{"compound": "a-SiO2 (4.1 OH/nm²)", "system": "reaction O-H* + Ru(EtCp)2 → O-Ru(EtCp)* + EtCpH (Ru(EtCp)2 = bis(ethylcyclopentadienyl)ruthenium) at a full inhibitor layer of butyltrihydroxysilane (bound by Si(nBu)(OH)3 + H* → SiC4H11O2* + H2O; 2.8 per nm²), 1.45 nm² cell, gas at 10 Pa", "method": "transition-state theory on rev-vdW-DF2//r²SCAN+rVV10", "remark": "not checked against measurements; from a constrained structure, not a true saddle; one patch of a glass that a learned potential made; the slab has a lower form; with estimated vibrations", "log10 of the rate constant of the reaction from the adsorbed state in s⁻¹ (250 °C)": -18.6}
{"compound": "clean Ru(0001)", "system": "reaction [C4H7O2]* + HfCl4 → Cl* + [C4H7O2]HfCl3* at a full inhibitor layer of butanoic acid (bound by nPrCOOH → C4H7O2* + ½ H2; 6.3 per nm²), 1.57 nm² cell, gas at 10 Pa", "method": "transition-state theory on optB88-vdW//r²SCAN+rVV10", "remark": "not checked against measurements; from a constrained structure, not a true saddle; with estimated vibrations", "log10 of the rate constant of the reaction from the adsorbed state in s⁻¹ (250 °C)": -28.3}
{"compound": "amorphous Si3N4 film surface with NH2 and NH site densities of 4.3 and 4.3 nm⁻², respectively", "system": "reaction N-H* + HfI4 → N-HfI3* + HI at a full inhibitor layer of acetylacetone (enol) (bound by Hacac + NH2* → C5H7O2* + NH3; 3.4 per nm²), less one molecule per cell,, 1.16 nm² cell, gas at 10 Pa", "method": "transition-state theory on rev-vdW-DF2//r²SCAN+rVV10", "remark": "not checked against measurements; from a constrained structure, not a true saddle; its edge-sharing tetrahedra may be unusually reactive; one patch of a glass that a learned potential made; the slab has a lower form; with estimated vibrations", "log10 of the rate constant of the reaction from the adsorbed state in s⁻¹ (250 °C)": -18.1}
{"compound": "a-HfO2 (6.7 OH/nm²)", "system": "reaction [C4H9S]* + Ru(EtCp)2 → EtCp* + [C4H9S]Ru(EtCp) (Ru(EtCp)2 = bis(ethylcyclopentadienyl)ruthenium) at a full inhibitor layer of butanethiol (bound by BuSH + OH* → C4H9S* + H2O; 3.3 per nm²), less one molecule per cell,, 1.19 nm² cell, gas at 10 Pa", "method": "transition-state theory on HSE06-D3(BJ)//r²SCAN+rVV10", "remark": "not checked against measurements; a lower path may exist; from a constrained structure, not a true saddle; one patch of a glass that a learned potential made; the constraint may raise the top; the true top may be higher; with estimated vibrations", "log10 of the rate constant of the reaction from the adsorbed state in s⁻¹ (250 °C)": -26.5}
{"compound": "amorphous Al2O3 with 7.2 OH per nm²", "system": "reaction [C4H10N]* + MoO2Cl2 → Cl* + [C4H10N]MoO2Cl* at a full inhibitor layer of butylamine (bound by BuNH2 + OH* → C4H10N* + H2O; 3.6 per nm²), less one molecule per cell,, 1.11 nm² cell, gas at 10 Pa", "method": "transition-state theory on optB88-vdW//r²SCAN+rVV10", "remark": "not checked against measurements; an unconfirmed saddle; one patch of a glass that a learned potential made; other bonds change too; the slab has a lower form; with estimated vibrations", "log10 of the rate constant of the reaction from the adsorbed state in s⁻¹ (400 °C)": 4.1}
{"compound": "clean W(110)", "system": "reaction [C2H5O]* + Mo(CO)6 → [C2H5O]Mo(CO)5* + CO at a full inhibitor layer of ethanol (bound by EtOH → C2H5O* + ½ H2; 6.7 per nm²), less one molecule per cell,, 1.48 nm² cell, gas at 10 Pa", "method": "transition-state theory on optB88-vdW//r²SCAN+rVV10", "remark": "not checked against measurements; from a constrained structure, not a true saddle; the reference layer relaxed to a lower form; with estimated vibrations", "log10 of the rate constant of the reaction from the adsorbed state in s⁻¹ (250 °C)": -29.0}
{"compound": "clean Mo(110)", "system": "reaction Ru(tmm)(CO)3 → C7H5O3Ru* + H* (by C-H scission; Ru(tmm)(CO)3 = tricarbonyl(trimethylenemethane)ruthenium) at a full inhibitor layer of (dimethylamino)trimethylsilane (bound by SiMe3(NMe2) → SiC5H14N* + ½ H2; 2.0 per nm²), 1.54 nm² cell, gas at 10 Pa", "method": "transition-state theory on optB88-vdW//r²SCAN+rVV10", "remark": "not checked against measurements; from a constrained structure, not a true saddle; its electronic state is in doubt; the top may be a constrained point on the way into the layer; with estimated vibrations", "log10 of the rate constant of the reaction from the adsorbed state in s⁻¹ (250 °C)": 5.7}